First-principles data

polar orthorhombic (Pca21) Hf0.5Zr0.5O2 with Lu on 6.25% of the cation sites and compensating vacancies on 1.56% of the O sites (clamped to the polar phase's (001) plane at +2% biaxial strain, in its own lowest orientation, one quasi-random Hf15Zr15Lu2O63 cell) was studied in HSE06 on r2SCAN+rVV10 geometries (remark: not checked against measurements), where its ΔE_HOMO relative to the polar Pca2_1 film, aligned at the anions equals -0.02 eV and its conduction band minimum relative to that of the polar Pca21 film (aligned at the anions) equals 0.04 eV.
The reaction Si-Si + HCl → Si-Cl + H-Si of one molecule with one Si-Si bond in a-Si:H with 10 at.% H (H12Si108 model) (at one 2.29 Å bond picked for a low transition state, with the attacked Si bonded to 4 Si, and the leaving Si to 4 Si at angles of 62°, 111° and 138° to the bond, in the product) was studied in r2SCAN+rVV10 (remark: a learned potential made the glass; other bonds change too; the attacked bond doesn't fully break), where its Bader atomic charge Q of the attacked silicon centre equals 0.75 e, its QTAIM charge of the leaving Si atom equals 0.04 e, its Bader charge of the chlorine from the molecule equals -0.74 e and its Bader charge on the transferred H atom equals -0.74 e.
One impact of a neutral 25 eV Ar atom on GaN(0001) at an Cl coverage of 3/4 relative to the outermost Ga atoms (θ = 0°, impact point 0.1 Å from the topmost atom, Cl, trajectory 0.13 Å from Cl sitting 2.1 Å above the top and 0.40 Å from top-level Ga, T = 0 K) was studied in r2SCAN molecular dynamics (remark: not checked against measurements; one trajectory, not a mean), where its exit angle of the scattered Ar from the surface normal equals 30 deg and its total scattering angle of reflected Ar with respect to the incident beam direction equals 150 deg.
Within optB88-vdW//rev-vdW-DF2, the reaction SiH3CH3* → SiH2CH3* + H* on Si-terminated tetragonal WSi2(112) precovered with 8.0 Cl per nm² (1.24 nm² cell) (remark: the same calculation in rev-vdW-DF2 missed its lab check on clean surfaces' barriers; the surface itself rearranges; the layer rearranges into a higher form than its reference, and a lower one may exist; the layer rearranges into a lower form than its reference; the layer has a lower arrangement that the search missed; counts from the reactant's rearranged layer; the top may be too high, as its layer is in a higher form than the reactant's; may include a further rebuilding of the surface) is found to have an activation energy of the reverse reaction from the separately adsorbed products of 1.67 eV.
Ti(CH3)Cl3* dissociation to Ti(CH2)Cl3* + H* over Cl-precovered (10.3 nm⁻²), Si-terminated C54-TiSi2(111) (simulation cell of 1.36 nm² in the surface plane) was studied in r2SCAN+rVV10//rev-vdW-DF2 (remark: the same calculation in rev-vdW-DF2 missed its lab check on clean surfaces' barriers; the surface itself rearranges; the layer rearranges into a lower form than its reference; it may split as it lands; the layer has a lower arrangement that the search missed; counts from the reactant's rearranged layer; the top may be too high, as its layer is in a higher form than the reactant's; may include a further rebuilding of the surface), where its energy barrier for the surface reaction from the adsorbed initial state equals 2.03 eV.
Within r2SCAN+rVV10, a free-standing θ-Al2O3(001) slab (C2/m) with 6 cation layers (11.8 × 2.9 × 5.6 Å cell setting, 2×1 lateral supercell, uptake of 3 HF per 34 Å² of each surface) (remark: not checked against measurements; some molecules are loosely bound and turn easily; sensitive to the arrangement of H) is found to have an IP − IP_bare (each from the bulk valence band edge and averaged over both faces) of -1.62 eV.
the transition state of the gas-phase ligand exchange Ni(Me-amd)2 + SiH2Cl2 → Ni(Me-amd)Cl + SiH2ClN(C(CH3)(NCH3))(CH3) (triplet path, step 2 of 2; Me-amd: N,N'-dimethylacetamidinate) was studied in ωB97X-D3(BJ), where its Ni–N distance (bond broken in the reaction) equals 2.06 angstrom, its MBO of the Ni–N bond that breaks in the reaction equals 0.74, its Si–Cl distance (bond broken in the reaction) equals 2.29 angstrom, its MBO of the Si–Cl bond that breaks in the reaction equals 0.75, its Ni-Cl internuclear distance for the bond formed in going from reactants to products equals 2.38 angstrom and its Mayer bond order of the new Ni–Cl bond made by the reaction equals 0.45.
the reaction Al(hfac)(CH3)* → Al(CH3)* + hfac* on Al/Cu-terminated θ-CuAl2(101) (hfac: hexafluoroacetylacetonate) was studied in rev-vdW-DF2 (remark: the saddle has no imaginary mode on a rigid slab), where its TS Al···O distance (bond cleavage) equals 3.24 angstrom, its net Bader charge of the adsorbate at the transition state equals -1.80 e and its ZPVE correction to the forward barrier height equals -0.05 eV.
Within rev-vdW-DF2, HCOO* on I-precovered Mo(321), 5.4 I nm⁻² (simulation cell of 1.11 nm² in the surface plane) (remark: the layer rearranges into a higher form than its reference, and a lower one may exist) is found to have a Bader net charge Q_ads of -0.72 e, an adsorption-induced work function change of -0.17 eV and a top harmonic vibrational frequency of the adsorbed species of 2973 1/cm.
An O atom (neighbours Ga at 2.09 Å (which has 5 O), In at 2.13 Å (5 O), In at 2.25 Å (5 O), In at 2.51 Å (6 O)) in amorphous InGaO_x (In/Ga = 1/1) (undefected host, quenched structure no. 8, broadening width 1 eV, energies corrected to reproduce the experimental peak in ZnO) was studied in r2SCAN with half a core hole (remark: such values missed their lab check; a learned potential made the glass), where its oxygen K-edge XAS onset (0.25 Mb cross-section threshold) equals 531.17 eV, its O K-edge XAS centroid (528–548 eV) equals 538.20 eV and its energy of the sole O K-edge XANES peak equals 535.5 eV.
Within r2SCAN+rVV10 + harmonic transition-state theory on rescaled r2SCAN geometries and vibrations, Br_i migration in cubic AlOs (Pm-3m) (HBr and H2 partial pressures of 1 bar each, dilute-solution approximation, compound formation neglected) (remark: not checked against measurements; the small cell strains the interstitial, raising its energy; the small cell strains the saddle, raising its energy) is found to have a base-10 logarithm of the permeability in atoms per meter per second at 100 °C of -114.9, a base-10 logarithm of the permeability in atoms per meter per second at 400 °C of -56.1 and a base-10 logarithm of the permeability in atoms per meter per second at 800 °C of -28.8.
ligand dissociation Zn(C2H5)(acac)* → acac* + Zn(C2H5)* on the (111) facet of Pt (acac: acetylacetonate) was studied in rev-vdW-DF2 (remark: this method puts whole depositions too far uphill; a bond is so stretched that an adsorbate may be little more than its pieces; a pose with a barely broken bond is lower), where its energy change of the surface reaction, each species adsorbed on its own equals 0.48 eV.
Within HSE06, B on C's site next to P on C's site in 4H-SiC (P63mc) (4H polytype, charge +1, spin 1/2, on the quasi-cubic site of C and the quasi-cubic site of C, about C1 symmetry, nucleus: C with 4 Si at 1.88 to 1.90 Å, 3.07 Å from the atom with the most spin) is found to have an A_iso(¹³C) of 18.5 MHz, a dipolar part of the ¹³C hyperfine interaction, (A∥ − A_iso)/2 of 8.09 MHz, a net spin within the atom's Voronoi cell of 0.075 electrons, an integrated s spin density inside the atomic PAW sphere of 0.004 electrons and a p-orbital spin population in the atom's PAW sphere of 0.043 electrons.
Within HSE06, Sb-site Au in orthorhombic antimony(III) sulfide (Wyckoff position 4c, coordinated by 6 S at an average distance of 2.84 Å) (remark: spin-orbit coupling matters here, and is left out; less sure for a partly filled d or f shell) is found to have an E(2+/0) - E_VBM of 0.34 eV, an E_CBM - E(2+/0) of 1.49 eV, an E(0/2−) - E_VBM of 0.77 eV and an E_CBM - E(0/2−) of 1.07 eV.
[Sn(C3H2O4)(OH)]⁻(aq) (distorted trigonal pyramidal, singlet, ligand bound by 2 carboxyl O; ligand, in any protonation state: malonate) was studied in B3LYP-D4/C-PCM with no outer waters, where its O–H distance for the bond involving the most positive hydrogen atom equals 0.970 angstrom, its zero point energy EZP equals 173.0 kJ/mol and its coordination number of Sn equals 3.
An In atom (bonded to 5 O; 2.67 Å from the defect) at interstitial H (charge +1; as a hydroxyl; nearest metals Zn at 2.4 Å, In at 2.6 Å, In at 2.7 Å, In at 2.7 Å and Zn at 3.0 Å) in amorphous InZnO_x (In/Zn = 2/1) was studied in r2SCAN (remark: not checked against measurements; a learned potential made the glass; includes a lasting rearrangement of the glass; without the cell's charged background, about 0.2 eV higher per unit of positive charge; with the core hole its sign may differ), where its In 1s XPS binding energy shift (initial-state approximation) referenced to the mean of all In sites in the defect-free film equals -0.14 eV and its defect-induced initial-state shift in the In 1s binding energy of the same atom equals -0.11 eV.
SiGe (F-43m) at 6.25% V occupancy of the Si site (1.5×10²¹ V atoms per cm³) (ordered alloy, neutral dopants in a periodic supercell, undoped r2SCAN lattice parameters, without SOC) was studied in HSE06 on r2SCAN geometries (remark: not checked against measurements; its carriers are neither clearly free nor bound; the valence band edge is ill-defined), where its centroid of the majority-spin V d resonance in the valence band relative to E_VBM equals -1.05 eV, its bottom of the majority-spin V d level in the valence band (above the valence band edge) equals -1.07 eV, its highest energy of the majority-spin V d-derived level in the valence band, above the VBM equals -1.02 eV, its majority-spin V d-level occupancy in the VB equals 100 % and its share on V of the majority-spin V d level in the valence band equals 39 %.
H2 adsorbed on Al/Ir-terminated IrAl(110) precovered with 11.7 H per nm² (1.02 nm² cell) was studied in optB88-vdW//rev-vdW-DF2 (remark: the same calculation in rev-vdW-DF2 missed its lab check on clean surfaces), where its adsorbate binding energy (negative = attractive) equals -0.08 eV.
perovskite BaZrO3 with 1 N_O and 1 F_O substitutions in 8 formula units (lowest-energy configuration found, zero stress, Pmm2, pseudocubic axes a ≤ b ≤ c) was studied in PBEsol on r2SCAN+rVV10 geometries (remark: not checked against measurements; its symmetry isn't settled), where its site-averaged aa component of the Ba Born effective charge tensor equals 2.73 e, its avg. Ba Born effective charge (BEC, bb component) equals 2.75 e, its average Born effective charge of Ba along the c axis equals 2.75 e, its site-averaged aa component of the Zr Born effective charge tensor equals 6.00 e, its avg. Zr Born effective charge (BEC, bb component) equals 6.00 e and its average Born effective charge of Zr along the c axis equals 5.86 e.
(001) cleavage through a layer of substitutional Se on Si sites in tetragonal moly disilicide (I4/mmm) (C11b structure with 2.44 Se atoms per nm² (equivalently 1 per 4 2D primitive cells), neutral cell, separation between planes 1.33 Å apart, both cleavage faces terminated by Si) was studied in r2SCAN, where its rigid-body separation energy E_sep at a crack opening of 2.2 Å equals 3.651 J m⁻² and its unrelaxed cleavage energy at full separation equals 3.955 J m⁻².
Within r2SCAN+rVV10, a 2-atom Co cluster on β-Si3N4(10-10) with 4.5 NH2 and 4.5 NH per nm² (lowest form found, unreacted with the surface) (remark: this method missed its lab check; may include a change of the surface itself; the reference is hcp Co, though this method puts fcc lower) is found to have a formation energy per metal atom (reference: bulk metal) of 2.81 eV.
Cd-site In in cadmium(II) telluride (charge +1, atom: Cd with 4 Te at 2.83 to 2.89 Å, 4.7 Å from the defect) was studied in r2SCAN, where its ground-state partial charge on cadmium from Bader analysis equals 0.60 e and its change in Cd Bader charge relative to the perfect crystal equals 0.00 e.
the formation of 2 O* from surface-bound O2 on the (111) facet of Rh with PF3 already adsorbed at an areal density of 3.0 nm⁻² (simulation cell of 1.01 nm² in the surface plane) was studied in harmonic transition-state theory on optB88-vdW//rev-vdW-DF2 (remark: the same calculation in rev-vdW-DF2 missed its lab check on clean surfaces' barriers; any barrier to entering the layer is left out), where its log10 of the reactive sticking coefficient at 300 °C, neglecting site blocking by the layer equals 0.0.
Within HSE06 on r2SCAN geometries, an O atom (neighbours In at 2.06 Å (which has 6 O), In at 2.10 Å (5 O), In at 2.31 Å (6 O); 3.85 Å from the defect) at an O vacancy holding one H (charge 0; as H on metal; the missing O was bonded to 1 In and 2 Ga; nearest metals Ga at 1.8 Å, Ga at 1.9 Å, In at 2.5 Å, In at 3.3 Å and Ga at 3.4 Å) in amorphous InGaO_x (In/Ga = 1/2) (remark: not checked against measurements; a learned potential made the glass; this form is never the stable one in HSE06) is found to have an isotropic ¹⁷O hyperfine constant a_iso of -45.1 MHz, a smallest-magnitude principal value of the ¹⁷O hyperfine tensor of -34.1 MHz, a ¹⁷O hyperfine tensor eigenvalue of second-largest magnitude of -34.3 MHz and a ¹⁷O hyperfine tensor eigenvalue of greatest magnitude of -66.8 MHz.